First-principles data

We ran r2SCAN meta-GGA on a (221)-oriented surface of tetragonal Mo₃B₂ (molybdenum boride) in P4/mbm and found that its E_surf is 3.07 J/m2. We ran G0W0 from r²SCAN on orthorhombic Li₂SiTeSe₂ in Cmc2₁ (start: r²SCAN) and found that its smallest direct energy gap from single-shot GW with r²SCAN orbitals and eigenvalues is 3.68 eV and its r2SCAN-based G0W0 direct–fundamental gap difference is 0.15 eV.